## Ba2MgAg3Sb4 (space group P-4m2)
r2SCAN+rVV10 results
mean interband ε2 from 800 to 2500 nm: 3.8